Computed values

With DFT-PBEsol, we obtain for random substitution of ruthenium by zirconium in elemental ruthenium (space group P6₃/mmc) (concentration of 12.0 per 100 host sites) a density of states at the Fermi level of 0.86 states/(eV atom).

With RPBE on rescaled r2SCAN geometries, we obtain for a freestanding 1.9 nm (101̄0) film of Pt₂Al₃ (space group P3̄m1) (16 atomic layers, symmetric Al termination) a density of states at the Fermi level of 0.176 states/(eV atom).